DFT (PBEsol) gives neutral B<sub>i</sub> in rhombohedral Bi<sub>3</sub>Y<sub>8</sub>SbTe<sub>4</sub> (R-3m) (pure-element reservoirs, 32-atom supercell) a ΔE<sub>f</sub> of 2.34 eV. hybrid DFT (HSE06) gives a neutral O interstitial in Cr2Ir (Fd-3m) (24-atom cell, Ir-rich) (remark: doubtful: it includes the strain energy of another functional's geometry) a ΔE<sub>f</sub> of 1.20 eV. DFT (r2SCAN) predicts that neutral Va<sub>N</sub> (site 2 of 3) in hexagonal W<sub>2</sub>Ta<sub>3</sub>N<sub>5</sub> (P-6m2) (pure-element reservoirs, 40-atom supercell) has a ΔE<sub>f</sub> of 1.88 eV. HSE06+D3(BJ) gives neutral Va<sub>S</sub> (site 3 of 4) in orthorhombic WNb<sub>2</sub>TaS<sub>8</sub> (Imm2) (pure-element reservoirs, 24-atom supercell) (remark: doubtful: it includes the strain energy of another functional's geometry) a ΔE<sub>f</sub> of 2.81 eV. PBEsol+D3 predicts that neutral In<sub>As</sub> (site 1 of 4) in tetragonal Ga<sub>6</sub>InAs<sub>7</sub> (I-4m2) (pure-element reservoirs, 28-atom supercell) (remark: doubtful: it includes the strain energy of another functional's geometry) has a ΔE<sub>f</sub> of 2.25 eV. hybrid DFT (HSE06) gives neutral Va<sub>Y</sub> in trigonal In<sub>3</sub>Pd<sub>2</sub>PtY<sub>3</sub> (P31m) (pure-element reservoirs, 27-atom supercell) (remark: doubtful: it includes the strain energy of another functional's geometry) a ΔE<sub>f</sub> of 3.37 eV. hybrid DFT (HSE06) gives a neutral Te vacancy (site 4 of 9) in a sheet of Hf4ZrSTe9 (30-atom cell, from the pure elements) (remark: doubtful: it includes the strain energy of another functional's geometry) a ΔE<sub>f</sub> of 2.85 eV. vdW-DF-cx predicts that a neutral Sn vacancy in IrSn4 (C2/m) (30-atom cell, Ir-rich) (remark: doubtful: it includes the strain energy of another functional's geometry) has a ΔE<sub>f</sub> of 1.52 eV. optB88-vdW predicts that neutral H<sub>i</sub> in hexagonal Zr<sub>3</sub>Hf<sub>2</sub>Sb<sub>3</sub> (P6<sub>3</sub>/mcm) (pure-element reservoirs, 32-atom supercell) (remark: doubtful: it includes the strain energy of another functional's geometry) has a ΔE<sub>f</sub> of -0.96 eV. DFT (PBEsol) gives neutral Va<sub>Zn</sub> in tetragonal ZnPt<sub>2</sub>Y (P4/mmm) (pure-element reservoirs, 32-atom supercell) a ΔE<sub>f</sub> of 1.08 eV. r2SCAN+D3(BJ) predicts that a neutral S-on-Mo antisite in NbMoS2Se2 (P-6m2) (24-atom cell, from the pure elements) has a ΔE<sub>f</sub> of 4.82 eV. OFR2 gives neutral Cu<sub>i</sub> in orthorhombic In<sub>2</sub>ScS<sub>4</sub> (Imma) (pure-element reservoirs, 28-atom supercell) (remark: doubtful: it includes the strain energy of another functional's geometry) a ΔE<sub>f</sub> of 0.16 eV. DFT (PBEsol) predicts that neutral Sn<sub>Ge</sub> (next to 3 Si and 1 Sn) in triclinic Sn<sub>2</sub>Si<sub>4</sub>C<sub>3</sub>Ge<sub>3</sub> (P1) (pure-element reservoirs, 24-atom supercell) has a ΔE<sub>f</sub> of 0.92 eV. hybrid DFT (HSE06) gives neutral Ga<sub>Al</sub> (next to 4 N) in triclinic Al<sub>2</sub>Ga<sub>6</sub>N<sub>5</sub>As<sub>3</sub> (P1) (pure-element reservoirs, 32-atom supercell) (remark: doubtful: it includes the strain energy of another functional's geometry) a ΔE<sub>f</sub> of 1.44 eV. SevenNet-l3i5 (machine-learned potential) gives neutral Va<sub>Sc</sub> (site 2 of 2) in rhombohedral Sc<sub>2</sub>GeSe<sub>4</sub> (R3m) (pure-element reservoirs, 28-atom supercell) (remark: doubtful: it includes the strain energy of another functional's geometry) a ΔE<sub>f</sub> of 4.04 eV. DFT (r2SCAN) gives neutral Va<sub>Ge</sub> in tetragonal Ru<sub>3</sub>NbGe<sub>2</sub> (P4/mmm) (pure-element reservoirs, 24-atom supercell) a ΔE<sub>f</sub> of 1.37 eV. hybrid DFT (HSE06) predicts that neutral Va<sub>Ti</sub> in monoclinic Bi<sub>2</sub>RhTi<sub>4</sub> (C2/c) (pure-element reservoirs, 28-atom supercell) (remark: doubtful: it includes the strain energy of another functional's geometry) has a ΔE<sub>f</sub> of 1.85 eV. r2SCAN+rVV10 predicts that a neutral Zn vacancy (site 3 of 8) in Zn8SeTe7 (P3m1) (48-atom cell, from the pure elements) has a ΔE<sub>f</sub> of 2.73 eV. revTPSS predicts that neutral Va<sub>Ru</sub> in trigonal RuMo<sub>2</sub>NbN<sub>4</sub> (P3m1) (pure-element reservoirs, 32-atom supercell) (remark: doubtful: it includes the strain energy of another functional's geometry) has a ΔE<sub>f</sub> of -1.88 eV. DFT (LDA) predicts that neutral Va<sub>Cu</sub> (site 1 of 2) in monoclinic Al<sub>6</sub>Cu<sub>6</sub>Ti (C2/m) (pure-element reservoirs, 26-atom supercell) (remark: doubtful: it includes the strain energy of another functional's geometry) has a ΔE<sub>f</sub> of 1.37 eV. PET-OMat-S (machine-learned potential) gives neutral Pd<sub>Ag</sub> (site 1 of 2) in tetragonal CuAg<sub>3</sub>Pd<sub>12</sub> (P4/mmm) (pure-element reservoirs, 32-atom supercell) a ΔE<sub>f</sub> of 0.16 eV. SevenNet-0 (machine-learned potential) gives neutral Va<sub>Ga</sub> in monoclinic GaNaAs (C2/m) (pure-element reservoirs, 36-atom supercell) a ΔE<sub>f</sub> of 1.28 eV. DFT (r2SCAN) gives neutral Va<sub>Fe</sub> in cubic ZrFeF<sub>6</sub> (Fm-3m) (pure-element reservoirs, 32-atom supercell) (remark: doubtful: the run may have ended in a false, metastable or unconverged electronic or spin state) a ΔE<sub>f</sub> of 1.90 eV. hybrid DFT (HSE06) gives a neutral Ir-on-Te antisite in IrAsTe (Pmn21) (24-atom cell, from the pure elements) (remark: doubtful: it includes the strain energy of another functional's geometry) a ΔE<sub>f</sub> of 3.37 eV.